DFT results

* Y3Rh4Sn4 [Immm]: DFT-r2SCAN interband ε_2 at 3 eV 10, interband ε_2 at 5 eV 8.8
* CrNiPt2 [Pmmm]: DFT-r2SCAN DOS at E_F with SOC 0.86 per eV per atom, cohesive energy with SOC 4.87 eV per atom
* FeAmI6 [C2/m]: r2SCAN+U+rVV10 ΔE_f -0.8 eV per atom
* Ag2Hf(PO4)2 [P-3]: DFT-r2SCAN conduction-band effective mass 0.62 mₑ
* C24H40FeN2O4 [P-1]: r2SCAN+rVV10 shifted to the HSE06 gap refractive index at 47° from [001] at a wavelength of 589 nm 1.63, real part of the refractive index at 589 nm with the electric field 35° off the b axis 1.63, 589 nm refractive index along an indicatrix axis inclined at 46° to a 1.67
* Ba5Ta4O15 [P-3m1]: r2SCAN shifted to the HSE06 gap optical absorption edge at 1 μm⁻¹ (direct transitions only) 4.98 eV, calculated optical absorption onset relative to E_g 0.43 eV, optical absorption edge at 10 μm⁻¹ (direct transitions only) 5.34 eV, direct absorption coefficient at 589 nm 0.00 per μm, photovoltaic efficiency limit of a 0.5 μm film from direct optical transitions 0.0 %
* Li5CuF8 [R-3m]: DFT-r2SCAN density of states effective mass for electrons 5.7 mₑ, conduction-band effective DOS at 300 K 3.4e+20 per cm³, CB1–CB2 separation within the CBM spin channel 0.08 eV, valence-band hole effective mass 6.3 mₑ, density of states effective mass of holes 8.8 mₑ, effective density of states in the valence band at 300 K 6.5e+20 per cm³
* AgCN4H4 [P-1]: r2SCAN+rVV10 shortest N–H bond length 1.02 Å, shortest C–H bond length 1.09 Å, N–N nearest-neighbor distance 1.17 Å, shortest Ag–N bond length 2.22 Å
* Y4AuGe8 [Pmm2]: DFT-r2SCAN Ge 4p orbital occupancy per atom 2.8, band center ε_4p − E_F of occupied Ge states -2.97 eV
* YNi2Ge2 [I4/mmm]: DFT-r2SCAN CIELAB lightness L* 69, CIELAB red-green coordinate a* 0.00, CIELAB b* -1, colour coordinate C* (CIELAB) 1
* CsNa3PbO4 [P-1]: r2SCAN shifted to the HSE06 gap optical absorption edge at 1 μm⁻¹ (direct transitions only) 3.05 eV, calculated optical absorption onset relative to E_g 0.02 eV, optical absorption edge at 10 μm⁻¹ (direct transitions only) 3.44 eV, direct absorption coefficient at 589 nm 0.00 per μm, photovoltaic efficiency limit of a 0.5 μm film from direct optical transitions 4.0 %
* trigonal BiF3: DFT-r2SCAN band gap pressure coefficient 26.2 meV/GPa, calculated slope of E_g versus the natural logarithm of volume -3.22 eV, calculated dE_g^dir/d ln V -3.50 eV, B 123 GPa
* Ag2RhF6 [P21/c]: DFT-r2SCAN magnetization 0.083 T, degree of spin polarisation at the Fermi energy -99 %
* C11H13NO [P21]: r2SCAN+rVV10 calculated minimum direct band gap 4.10 eV
* NiPtTe3 [R-3m]: r2SCAN+rVV10 avg. Bader vol. (Ni) 12.9 Å3, avg. Bader vol. (Pt) 20.5 Å3, avg. Bader vol. (Te) 27.1 Å3
* RhPd2PtGe2 [Pmc21]: DFT-r2SCAN DOS at E_F with SOC 0.25 per eV per atom
* Ca5Cu [C2/m]: DFT-r2SCAN avg. Bader vol. (Ca) 28.4 Å3, avg. Bader vol. (Cu) 59.8 Å3
* Ti2VCo [Fm-3m]: DFT-r2SCAN interband ε_2 at 0.5 eV 40, interband ε_2 at 0.75 eV 19, interband ε_2 at 1 eV 19, interband ε_2 at 1.25 eV 22, interband ε_2 at 1.5 eV 20, interband ε_2 at 2 eV 26
* Ca2Pd3AuAs4 [P-4m2]: DFT-r2SCAN shortest Pd–As bond length 2.43 Å, shortest Au–As bond length 2.62 Å, shortest Ca–As bond length 3.29 Å
* Sc6CuSn2 [P-62m]: DFT-r2SCAN spectral reflectance R(λ) at 450 nm 41 %, spectral reflectance R(λ) at 550 nm 42 %, spectral reflectance R(λ) at 633 nm 40 %, spectral reflectance R(λ) at 650 nm 43 %
* Ba2YMg2Bi4 [C2/m]: r2SCAN+rVV10 DOS at E_F with SOC 0.18 per eV per atom
* ScHfIr [Pnma]: DFT-r2SCAN ΔE_f -0.9 eV per atom
* WIr2 [Pnma]: DFT-r2SCAN N(E_F) 0.25 per eV per atom
* Ca2Ni3Sn [R-3m]: DFT-r2SCAN avg. Bader charge (Ca) 1.28 e, avg. Bader charge (Ni) -0.69 e, avg. Bader charge (Sn) -0.50 e
* LaAu2Sn [P63/mmc]: DFT-r2SCAN ΔE_f -0.8 eV per atom
* Ti2NiPdCu2Ga2 [P-4m2]: DFT-r2SCAN wavelength at the reflectance minimum 440 nm, reflectivity at the bottom of the spectral dip 41 %
* TaWMo [Fmm2]: DFT-r2SCAN Ta-5d N(E_F) per eV per Ta atom 0.40, W-5d N(E_F) per eV per W atom 0.33, Mo-4d N(E_F) per eV per Mo atom 0.36
* Sr3Pd16O32 [P-1]: DFT-r2SCAN Pd 4d orbital occupancy per atom 8.0, band center ε_4d − E_F of occupied Pd states -4.57 eV, O 2p orbital occupancy per atom 4.9, band center ε_2p − E_F of occupied O states -4.60 eV
* TbCu4Al8 [I4/mmm]: DFT-r2SCAN zz component of the Cu electric-field-gradient tensor in its principal axis system -2.15 ×10²¹ V/m², EFG asymmetry parameter η at the Cu site 0.62, magnitude of the Cu quadrupole coupling constant 11.4 MHz, highest NQR transition frequency for Cu 6.08 MHz
* SbClF3 [Pm]: r2SCAN + spin-orbit coupling valence-band spin splitting 4 meV, CB spin splitting 0.00 meV, CB spin-splitting coefficient α 0.06 eV Å
* Y3RhPt2 [Cmmm]: DFT-r2SCAN DOS at E_F with SOC 0.50 per eV per atom, cohesive energy with SOC 5.75 eV per atom
* Al3O4F [Cc]: DFT-r2SCAN density of states effective mass for electrons 0.42 mₑ, conduction-band effective DOS at 300 K 6.8e+18 per cm³, CB1–CB2 separation 2.67 eV, valence-band hole effective mass 3.6 mₑ, density of states effective mass of holes 3.6 mₑ, effective density of states in the valence band at 300 K 1.7e+20 per cm³